Calculated properties

At the DFT-PBEsol level, Hg2ZnSe2Te (space group Immm) shows a cell volume per atom of 23 Å³/atom.
At the PET-OMat-S (machine-learned potential) level, SiMoTa₂O₈ (space group No. 115) shows a cell volume per atom of 11 Å³/atom.